We ran r2SCAN+rVV10 on the etch step (*Ge)2GeH2 → the surface without it + GeH2(g) (GeH2 leaving; once the site has reacted with 1 H2) on Ge(100)(2×1) with two H atoms per dimer (one on each Ge) (lateral cell size: 1.28 nm²) (remark: its k-points omit Γ, so the gap may be too wide) and found that its slab HOMO energy vs. vacuum before the reaction step is -4.93 eV, its vacuum-aligned LUMO level of the starting slab is -3.45 eV, its highest occupied energy level of the slab relative to vacuum after the reaction step and removal of any gaseous product is -5.07 eV and its lowest unoccupied eigenvalue of the reacted slab, referenced to the vacuum level, with no gas-phase products present is -4.61 eV.